First-principles data

compound & case & method & remark & result \\
\hline
4H-SiC & Cl_C-Fᵢ associate, 4H polytype, charge -1, spin 1/2, on the hexagonal site of C, about C1 symmetry, nucleus: Cl with 3 Si at 2.03 to 2.53 Å and 1 F at 2.20 Å, part of the defect, 2.53 Å from the atom with the most spin & r²SCAN on HSE06 geometries & the sign means little, as η is near 1 & C_Q(³⁵Cl) 14.5 MHz \\
aqueous cleavage of the Sn-O bond of Sn(OH)3-OIn(OH)2(H2O) (a cluster model of an oxide of In, Ga, Zn or Sn, such as IGZO or ITO) by oxalic acid & 3 additional explicit water molecules, 1 M etchant, pathway in which the metal first binds the incoming group & r²SCAN-D4/SMD//B3LYP-D4 & this method missed its lab check; includes the metal's uptake of water; the metal may hold too few waters; forms with a further bridge, which can be much lower, were left out & G(reactant complex) − G(separated reactants) at 25 °C -59.5 kJ mol⁻¹; free energy of the Sn–O bond-forming transition state TS1 relative to the isolated reactants at 25 °C -52.9 kJ mol⁻¹; G(intermediate) − G(separated reactants) at 25 °C (bond intact, new non-aqua ligand on the metal) -116.7 kJ mol⁻¹; free-energy change from the separated reactants to the second transition state (Sn–O bond scission accompanied by hydrogen transfer) at 25 °C -49.7 kJ mol⁻¹; free energy of the product complex with respect to the isolated reactants at 25 °C -102.3 kJ mol⁻¹ \\
amorphous multicomponent oxide with In, Ga and Zn cations in a mole ratio of 3:2:1 & O atom (neighbours Zn at 2.00 Å (which has 3 O), Zn at 2.10 Å (4 O), In at 2.10 Å (4 O), In at 2.35 Å (5 O); 2.47 Å from the defect) at an O vacancy holding two H (charge 0; as two H on metals; the missing O was bonded to 1 In, 1 Ga and 1 Zn; nearest metals Ga at 1.8 Å, Zn at 1.9 Å, In at 2.2 Å, Ga at 3.2 Å and Ga at 3.5 Å) & r2SCAN & not checked against measurements; a learned potential made the glass; with the core hole its sign may differ & initial-state O 1s core-level binding energy shift relative to the O average in the defect-free film 0.29 eV; O 1s binding energy shift in the initial-state approximation, relative to the same atom without the defect 0.39 eV \\
hydroxylated hexagonal La2O3(0001), with 10.0 OH per nm² & band of the O-H stretch of OH bonded to three La (the higher in wavenumber of 2 such; 3 modes per cell) at the reacting site before the step O-H* + MoO2Cl2 → O-MoO2Cl* + HCl, 1.2 nm² cell & PBEsol & not checked against measurements; one of several forms of this termination; rough, from few k-points & IR intensity per cell summed over both in-plane directions 0.3 km/mol \\